At the r2SCAN+rVV10 level, I4̄2d ZnSiAs₂(100) covered by F4̄3m GaP(100), lattice match 2 (remark: not checked against measurements) shows a valence offset (film less substrate) of -0.36 eV and a conduction offset (film less substrate) of 0.09 eV.
According to r2SCAN, a LaPt electrode on a-HfO₂ (remark: a learned potential made the glass; this method failed a lab check: effective work function on HfO₂) has an effective work function of 3.370 eV.
According to r2SCAN+rVV10 with HSE06 band edges, Pm3̄n Mo₃Ga(100) on P6₃mc AlN(101̄0) (remark: this method failed a lab check: a barrier's change between two metals on one substrate) has an electron barrier of 2.58 eV and a hole barrier of 3.06 eV.
According to r2SCAN+rVV10, F4̄3m BN(110) grown on P6₃/mmc LiO(101̄2) has a work of separation of 1.38 J/m², a shortest distance across of 1.49 Å and an interface dipole of 1.33 eV.
At the r2SCAN+rVV10 level, I4/mmm Mn₃Ga(001) grown on P2₁/m HfTe₃(001) shows a work of separation of 1.72 J/m², a shortest distance across of 2.65 Å and a contact potential of -0.74 eV.
At the r2SCAN with HSE06 band edges level, RhSi on Si(111), with segregated N (remark: this method failed its lab check) shows an electron barrier of 0.65 eV and a hole barrier of 0.47 eV.
According to r2SCAN+rVV10 with HSE06 band edges, R-3m Sr3V2O8(01-12) on Fm-3m KCl(110) has a valence offset (film less substrate) of -0.17 eV and a conduction offset (film less substrate) of -1.53 eV.
At the r2SCAN with HSE06 band edges level, a largely disordered Zn₃Pt electrode on a-Al₂O₃, with 2 O/nm² at the interface (remark: a learned potential made the glass; doubtful) shows a hole barrier of 3.957 eV.
At the r2SCAN+rVV10 with HSE06 band edges level, Fd3̄m Ge(110) covered by Pnma Sr₃SiO(100) shows a valence offset (film less substrate) of 0.07 eV and a conduction offset (film less substrate) of 0.08 eV.
At the r2SCAN+rVV10 with HSE06 band edges level, Cd(0001)/Sr-terminated SrHfO₃(101) shows an electron barrier of 2.75 eV.
According to r2SCAN+rVV10 with HSE06 band edges, P4̄m2 AlInP₂(112) [zincblende (110)] covered by I4̄2d CuInS₂(110), lattice match 2 (remark: not checked against measurements) has a valence offset (film less substrate) of 0.11 eV and a conduction offset (film less substrate) of -0.89 eV.
According to r2SCAN+rVV10 with HSE06 band edges, Ni(001) on ZrSiO4(101) (zircon structure) has an electron barrier of 2.82 eV.
At the HSE06+SOC level, Al0.0625Ga0.9375As/MgS0.8125Se0.1875 on In0.5Al0.5P(110) shows a hole barrier from the first layer into the second of 2.362 eV, a theoretical first layer's gap of 1.311 eV and a theoretical second layer's gap of 4.111 eV.
According to r2SCAN with hybrid band edges, amorphous Pr2Si2O7 on GaN (remark: a learned potential made the glass; this method failed a lab check: barrier for electrons; 4f levels left out) has an electron barrier of 2.731 eV.
At the r2SCAN with hybrid band edges level, amorphous Sn0.7Hf0.3O2 on GaN (remark: a learned potential made the glass) shows a hole barrier of 1.206 eV.
At the r2SCAN+rVV10 with HSE06 band edges level, I4̄2d CdSnP₂(100) covered by F4̄3m ZnTe(100), lattice match 3 (remark: not checked against measurements) shows a valence offset (film less substrate) of 0.49 eV and a conduction offset (film less substrate) of 1.33 eV.
According to r2SCAN+rVV10, I4/mmm NbPd₃(101) grown on P6₃/mmc GaS(0001) (remark: this method failed a lab check: work of separation) has a work of separation of 1.37 J/m².
At the r2SCAN+rVV10 level, Pnma TiSi(001) on P21/c LaTaO4(011) shows a shortest distance across of 1.71 Å and an interface dipole of -0.15 eV.
At the r2SCAN+rVV10 with HSE06 band edges level, Cmcm CrB(010) on C2/m BiS2(10-1) (remark: this method failed a lab check: a barrier's change between two metals on one substrate) shows a hole barrier of 1.03 eV.
At the r2SCAN+rVV10 with HSE06 band edges level, Pm3̄m SrTiO₃(110) covered by F4̄3m GaAs(110) shows a valence offset (film less substrate) of 3.16 eV and a conduction offset (film less substrate) of 1.13 eV. As measured, the interface of GaAs with SrTiO3 has a valence band offset of 2.5 eV (GaAs's edge is the higher, MBE film, XPS) and a conduction band offset of 0.6 eV (in size, film, oxide grown by MBE, XPS).
According to r2SCAN+rVV10 with HSE06 band edges, P-6m2 NbN(10-10) on C2/c MgGeO3(110) (remark: this method failed a lab check: a barrier's change between two metals on one substrate) has an electron barrier of 1.68 eV and a hole barrier of 2.90 eV.
According to r2SCAN, PdTe on ZnO(000-1) has an interface energy of 1.19 J/m².
At the r2SCAN+rVV10 with HSE06 band edges level, Fm3̄m HfN(100) on F4̄3m CdTe(110) (remark: this method failed a lab check: a barrier's change between two metals on one substrate) shows an electron barrier of 0.71 eV and a hole barrier of 0.59 eV.
According to HSE06 with r2SCAN's spin-orbit shift, 1L-GaSe/1L-MoSe₂ has a theoretical lower sheet's gap of 1.795 eV and a theoretical upper sheet's gap of 2.983 eV.
At the r2SCAN+rVV10 level, W(110)/β-gallia-type Ga₂O₃(010) (remark: the interface didn't stay intact) shows a spacing of 1.15 Å.
At the r2SCAN level, In substituting for Ga at the As-terminated ErAs(001)/GaAs(001) interface (1.56×10¹⁴/cm²) (remark: an idealized interface; this method failed its lab check on Si and Ge) shows a segregation energy (from the interior of GaAs) of -0.21 eV.
According to r2SCAN+rVV10 with HSE06 band edges, Fm-3m LaMg3(100) on I41/a SrWO4(001) (remark: this method failed a lab check: a barrier's change between two metals on one substrate) has an electron barrier of 1.20 eV and a hole barrier of 4.75 eV.
According to r2SCAN+rVV10 with HSE06 band edges, Sn(100)/GaN(112̄0) has an electron barrier of 1.06 eV.
At the r2SCAN+rVV10 level, Pc Ag₂ZnSiS₄(010) grown on Fm3̄m SrTe(100) shows a work of separation of 0.47 J/m², a shortest distance across of 2.67 Å and an interface dipole of 0.98 eV.
At the r2SCAN level, Zn on 4H-SiC(000-1) shows an interface energy of 1.62 J/m².
At the HSE06+SOC level, an In₀.₁₂₅Al₀.₆₂₅Ga₀.₂₅N/In₀.₁₂₅Al₀.₄₃₇₅Ga₀.₄₃₇₅N heterostructure, coherently strained to (0001)-oriented GaN (remark: this method failed a lab check: barrier for holes) shows a hole barrier from the first layer into the second of -0.020 eV.
According to HSE06+SOC, Ge/AlAs0.375P0.625 on Ge(110) has a hole barrier from the first layer into the second of 1.437 eV, a theoretical first layer's gap of 0.716 eV and a theoretical second layer's gap of 1.987 eV.